Relaxed structures from a DFT study of (CH3)2NNH2 adsorbed on Mo(110) precovered with 8.0 Cl per nm²

They can include metastable forms and reference structures, such as a clean host or a free molecule. Learned potentials proposed many of the starting structures, and made any amorphous part.

A slab (C2Cl9H8Mo64N2), relaxed in rev-vdW-DF2 with the first 32 atoms held:
85
Lattice="10.9074 0 0 -3.6358 10.2836 0 0 0 25" pbc="T T F"
Mo 0 0 6
Mo 2.727 0 6
Mo 5.454 0 6
Mo 8.181 0 6
Mo -0.909 2.571 6
Mo 1.818 2.571 6
Mo 4.545 2.571 6
Mo 7.272 2.571 6
Mo -1.818 5.142 6
Mo 0.909 5.142 6
Mo 3.636 5.142 6
Mo 6.363 5.142 6
Mo -2.727 7.713 6
Mo 0 7.713 6
Mo 2.727 7.713 6
Mo 5.454 7.713 6
Mo 0.909 1.285 8.226
Mo 3.636 1.285 8.226
Mo 6.363 1.285 8.226
Mo 9.089 1.285 8.226
Mo 0 3.856 8.226
Mo 2.727 3.856 8.226
Mo 5.454 3.856 8.226
Mo 8.181 3.856 8.226
Mo -0.909 6.427 8.226
Mo 1.818 6.427 8.226
Mo 4.545 6.427 8.226
Mo 7.272 6.427 8.226
Mo -1.818 8.998 8.226
Mo 0.909 8.998 8.226
Mo 3.636 8.998 8.226
Mo 6.363 8.998 8.226
Mo 5.455 -0.001 10.422
Mo 7.26 2.573 10.419
Mo -1.808 5.143 10.411
Mo -0.005 7.726 10.417
Mo 2.738 7.696 10.432
Mo 4.562 10.278 10.431
Mo 2.714 0.004 10.477
Mo -0.896 2.595 10.458
Mo 1.818 2.569 10.467
Mo 4.541 2.58 10.475
Mo 0.892 5.122 10.454
Mo 3.642 5.139 10.485
Mo 6.338 5.148 10.505
Mo 5.444 7.717 10.527
Mo 8.164 7.734 10.503
Mo 7.273 10.276 10.483
Mo 9.055 1.25 12.51
Mo 7.31 6.394 12.55
Mo 1.836 6.47 12.512
Mo 6.324 1.311 12.582
Mo 2.711 3.845 12.645
Mo 8.157 3.826 12.644
Mo -0.042 3.889 12.648
Mo -0.882 6.469 12.637
Mo 0.869 9.025 12.574
Mo 3.577 9.03 12.641
Mo 3.707 1.231 12.697
Mo 0.918 1.304 12.652
Mo 5.449 3.824 12.655
Mo -1.798 9.007 12.651
Mo 4.5 6.444 12.832
Mo 6.318 9.028 12.817
Cl 6.833 2.849 14.549
Cl -1.429 4.884 14.547
Cl 4.145 4.537 14.643
Cl 2.932 7.443 14.585
Cl -0.395 8.082 14.592
Cl -2.928 9.989 14.649
Cl 4.86 10.175 14.577
Cl 1.114 3.043 14.656
Cl 6.27 7.126 14.65
N 3.566 1.172 15.037
H 2.916 1.961 15.155
H 3.016 0.333 15.307
H 2.082 10.083 15.251
N 4.612 1.396 16.014
C 5.349 0.162 16.22
H 1.089 9.65 16.684
H 6.209 0.367 16.873
H 3.499 2.829 17.08
C 4.024 1.88 17.259
H 3.314 1.148 17.705
H 4.836 2.066 17.976

A slab (C2Cl9H8Mo64N2), relaxed in rev-vdW-DF2 with the first 32 atoms held:
85
Lattice="10.9074 0 0 -3.6358 10.2836 0 0 0 25" pbc="T T F"
Mo 0 0 6
Mo 2.727 0 6
Mo 5.454 0 6
Mo 8.181 0 6
Mo -0.909 2.571 6
Mo 1.818 2.571 6
Mo 4.545 2.571 6
Mo 7.272 2.571 6
Mo -1.818 5.142 6
Mo 0.909 5.142 6
Mo 3.636 5.142 6
Mo 6.363 5.142 6
Mo -2.727 7.713 6
Mo 0 7.713 6
Mo 2.727 7.713 6
Mo 5.454 7.713 6
Mo 0.909 1.285 8.226
Mo 3.636 1.285 8.226
Mo 6.363 1.285 8.226
Mo 9.089 1.285 8.226
Mo 0 3.856 8.226
Mo 2.727 3.856 8.226
Mo 5.454 3.856 8.226
Mo 8.181 3.856 8.226
Mo -0.909 6.427 8.226
Mo 1.818 6.427 8.226
Mo 4.545 6.427 8.226
Mo 7.272 6.427 8.226
Mo -1.818 8.998 8.226
Mo 0.909 8.998 8.226
Mo 3.636 8.998 8.226
Mo 6.363 8.998 8.226
Mo 5.455 0 10.422
Mo 7.26 2.573 10.419
Mo -1.808 5.143 10.411
Mo -0.005 7.726 10.416
Mo 2.738 7.696 10.432
Mo 4.562 10.278 10.431
Mo 2.714 0.004 10.478
Mo -0.897 2.596 10.457
Mo 1.818 2.569 10.467
Mo 4.54 2.581 10.475
Mo 0.892 5.122 10.454
Mo 3.642 5.139 10.485
Mo 6.338 5.148 10.506
Mo 5.444 7.717 10.527
Mo 8.164 7.735 10.503
Mo 7.273 10.276 10.483
Mo 9.054 1.251 12.51
Mo 7.31 6.395 12.55
Mo 1.835 6.471 12.512
Mo 0.915 1.305 12.65
Mo 6.323 1.312 12.581
Mo 2.711 3.844 12.646
Mo 8.156 3.825 12.644
Mo -0.043 3.889 12.648
Mo -0.883 6.47 12.637
Mo 0.87 9.025 12.573
Mo 3.577 9.03 12.641
Mo 3.705 1.232 12.697
Mo 5.449 3.824 12.655
Mo -1.798 9.007 12.651
Mo 4.499 6.445 12.834
Mo 6.318 9.028 12.817
Cl 6.831 2.849 14.549
Cl -1.431 4.885 14.546
Cl 4.146 4.54 14.64
Cl 2.93 7.447 14.586
Cl -0.393 8.084 14.594
Cl -2.929 9.99 14.647
Cl 4.861 10.175 14.577
Cl 1.115 3.05 14.658
Cl 6.269 7.127 14.651
N 3.557 1.159 15.034
H 2.877 1.922 15.151
H 3.04 0.298 15.299
H 2.103 10.127 15.268
N 4.591 1.419 16.015
C 5.358 0.206 16.233
H 1.115 9.682 16.7
H 6.21 0.436 16.887
H 3.432 2.828 17.064
C 3.981 1.894 17.253
H 3.289 1.147 17.699
H 4.783 2.107 17.974

A slab (C2Cl9H8Mo64N2), relaxed in rev-vdW-DF2 with the first 32 atoms held:
85
Lattice="10.9074 0 0 -3.6358 10.2836 0 0 0 25" pbc="T T F"
Mo 0 0 6
Mo 2.727 0 6
Mo 5.454 0 6
Mo 8.181 0 6
Mo -0.909 2.571 6
Mo 1.818 2.571 6
Mo 4.545 2.571 6
Mo 7.272 2.571 6
Mo -1.818 5.142 6
Mo 0.909 5.142 6
Mo 3.636 5.142 6
Mo 6.363 5.142 6
Mo -2.727 7.713 6
Mo 0 7.713 6
Mo 2.727 7.713 6
Mo 5.454 7.713 6
Mo 0.909 1.285 8.226
Mo 3.636 1.285 8.226
Mo 6.363 1.285 8.226
Mo 9.089 1.285 8.226
Mo 0 3.856 8.226
Mo 2.727 3.856 8.226
Mo 5.454 3.856 8.226
Mo 8.181 3.856 8.226
Mo -0.909 6.427 8.226
Mo 1.818 6.427 8.226
Mo 4.545 6.427 8.226
Mo 7.272 6.427 8.226
Mo -1.818 8.998 8.226
Mo 0.909 8.998 8.226
Mo 3.636 8.998 8.226
Mo 6.363 8.998 8.226
Mo -0.007 0.028 10.418
Mo 8.17 0.001 10.437
Mo 1.791 2.57 10.412
Mo 0.908 5.148 10.441
Mo 2.73 7.71 10.427
Mo 8.178 7.703 10.447
Mo 2.716 0.012 10.458
Mo -0.895 2.562 10.47
Mo 4.549 2.576 10.457
Mo 7.276 2.569 10.521
Mo -1.813 5.136 10.517
Mo 3.641 5.131 10.461
Mo 6.392 5.121 10.468
Mo 0.017 7.696 10.488
Mo 5.463 7.713 10.459
Mo 1.837 10.275 10.492
Mo 3.532 1.347 12.507
Mo 4.589 6.399 12.483
Mo -1.898 9.056 12.484
Mo 9.124 1.083 12.624
Mo 2.781 3.848 12.627
Mo 8.212 3.84 12.614
Mo 0.205 3.867 12.622
Mo 6.376 8.949 12.609
Mo 6.276 1.259 12.711
Mo 1.857 6.44 12.667
Mo -0.908 6.507 12.704
Mo 0.93 8.983 12.667
Mo 3.629 8.96 12.679
Mo 0.88 1.286 12.803
Mo 5.483 3.809 12.786
Mo 7.332 6.428 12.774
Cl 9.626 2.828 14.399
Cl 3.437 7.215 14.531
Cl 7.701 0.328 14.587
Cl 4.614 0.612 14.585
Cl 7.025 4.704 14.601
Cl 0.437 5.486 14.576
Cl -0.825 8.277 14.56
Cl 3.914 3.902 14.804
Cl 6.734 7.956 14.836
N 1.105 0.704 15.087
H -2.982 10.061 15.055
H 2.108 0.518 15.282
H 1.397 3.193 15.695
N 0.513 1.375 16.232
C 1.32 2.535 16.567
H 2.349 2.254 16.885
H 7.072 9.865 17.075
C 0.432 0.437 17.349
H 0.831 3.079 17.386
H 1.433 0.064 17.661
H -0.032 0.954 18.199

A slab (C2Cl9H8Mo64N2), relaxed in rev-vdW-DF2 with the first 32 atoms held:
85
Lattice="10.9074 0 0 -3.6358 10.2836 0 0 0 25" pbc="T T F"
Mo 0 0 6
Mo 2.727 0 6
Mo 5.454 0 6
Mo 8.181 0 6
Mo -0.909 2.571 6
Mo 1.818 2.571 6
Mo 4.545 2.571 6
Mo 7.272 2.571 6
Mo -1.818 5.142 6
Mo 0.909 5.142 6
Mo 3.636 5.142 6
Mo 6.363 5.142 6
Mo -2.727 7.713 6
Mo 0 7.713 6
Mo 2.727 7.713 6
Mo 5.454 7.713 6
Mo 0.909 1.285 8.226
Mo 3.636 1.285 8.226
Mo 6.363 1.285 8.226
Mo 9.089 1.285 8.226
Mo 0 3.856 8.226
Mo 2.727 3.856 8.226
Mo 5.454 3.856 8.226
Mo 8.181 3.856 8.226
Mo -0.909 6.427 8.226
Mo 1.818 6.427 8.226
Mo 4.545 6.427 8.226
Mo 7.272 6.427 8.226
Mo -1.818 8.998 8.226
Mo 0.909 8.998 8.226
Mo 3.636 8.998 8.226
Mo 6.363 8.998 8.226
Mo 1.819 2.571 10.446
Mo 6.349 5.148 10.444
Mo 2.738 7.702 10.444
Mo 8.17 7.724 10.444
Mo 4.557 10.276 10.441
Mo 2.732 0.004 10.456
Mo 5.43 0.017 10.481
Mo -0.907 2.575 10.458
Mo 4.544 2.566 10.457
Mo 7.272 2.57 10.461
Mo -1.794 5.125 10.48
Mo 0.906 5.138 10.458
Mo 3.65 5.16 10.46
Mo 0.001 7.713 10.461
Mo 5.455 7.712 10.546
Mo 7.259 10.265 10.458
Mo 6.396 1.246 12.539
Mo 0.938 1.321 12.526
Mo 2.703 3.819 12.528
Mo 8.148 3.894 12.538
Mo -0.952 6.444 12.539
Mo 0.954 8.981 12.54
Mo 9.12 1.303 12.664
Mo 5.421 3.835 12.666
Mo 1.811 6.392 12.665
Mo 4.51 6.375 12.657
Mo 7.339 6.379 12.687
Mo -1.804 9.035 12.663
Mo 3.575 9.042 12.684
Mo 6.394 9.055 12.653
Mo 3.58 1.324 12.927
Mo 0.06 3.815 12.917
Cl 5.366 2.105 14.61
Cl 1.817 2.569 14.61
Cl 9.182 3.028 14.601
Cl 5.847 5.457 14.587
Cl 0.199 5.756 14.614
Cl 3.203 7.319 14.594
Cl 7.703 8.109 14.565
Cl -0.196 9.664 14.618
Cl 5.071 9.968 14.597
H -0.775 6.975 16.991
H -1.374 4.704 17.155
N 8.242 6.358 17.187
H -1.847 8.182 17.173
H 7.808 4.327 17.387
H 6.759 7.822 17.458
H 6.213 6.135 17.62
N -1.582 7.267 17.559
C 8.61 5.029 17.656
C 7.033 6.829 17.848
H 8.773 5.005 18.753
H 7.163 6.902 18.948

A slab (Cl9Mo64), relaxed in rev-vdW-DF2 with the first 32 atoms held:
73
Lattice="10.9074 0 0 -3.6358 10.2836 0 0 0 25" pbc="T T F"
Mo 0 0 6
Mo 2.727 0 6
Mo 5.454 0 6
Mo 8.181 0 6
Mo -0.909 2.571 6
Mo 1.818 2.571 6
Mo 4.545 2.571 6
Mo 7.272 2.571 6
Mo -1.818 5.142 6
Mo 0.909 5.142 6
Mo 3.636 5.142 6
Mo 6.363 5.142 6
Mo -2.727 7.713 6
Mo 0 7.713 6
Mo 2.727 7.713 6
Mo 5.454 7.713 6
Mo 0.909 1.285 8.226
Mo 3.636 1.285 8.226
Mo 6.363 1.285 8.226
Mo 9.089 1.285 8.226
Mo 0 3.856 8.226
Mo 2.727 3.856 8.226
Mo 5.454 3.856 8.226
Mo 8.181 3.856 8.226
Mo -0.909 6.427 8.226
Mo 1.818 6.427 8.226
Mo 4.545 6.427 8.226
Mo 7.272 6.427 8.226
Mo -1.818 8.998 8.226
Mo 0.909 8.998 8.226
Mo 3.636 8.998 8.226
Mo 6.363 8.998 8.226
Mo 10.892 0.024 10.425
Mo -0.905 2.568 10.396
Mo 1.79 2.577 10.425
Mo 2.729 7.711 10.429
Mo 8.174 0.015 10.473
Mo 4.546 2.57 10.465
Mo 7.263 2.57 10.488
Mo 0.892 5.143 10.473
Mo 3.637 5.131 10.468
Mo 6.384 5.127 10.464
Mo -1.82 5.151 10.489
Mo -2.725 7.712 10.465
Mo 0.021 7.683 10.504
Mo 5.465 7.715 10.468
Mo -0.89 10.27 10.454
Mo 1.853 10.274 10.504
Mo 4.594 6.393 12.527
Mo 0.97 1.243 12.583
Mo 3.538 1.323 12.551
Mo 2.784 3.836 12.595
Mo 8.254 3.804 12.565
Mo 6.401 8.951 12.595
Mo -1.886 9.078 12.552
Mo 6.336 1.26 12.692
Mo 9.117 1.335 12.668
Mo -0.038 3.814 12.668
Mo -0.894 6.461 12.692
Mo 1.893 6.478 12.698
Mo 3.613 8.91 12.698
Mo 0.942 8.975 12.697
Mo 5.457 3.853 12.785
Mo 7.275 6.425 12.785
Cl 7.797 0.335 14.534
Cl 0.465 5.392 14.535
Cl 4.689 0.575 14.558
Cl -0.154 2.037 14.601
Cl 7.17 4.571 14.595
Cl 3.455 7.198 14.597
Cl -0.797 8.242 14.558
Cl 3.901 3.85 14.796
Cl 6.76 7.894 14.796
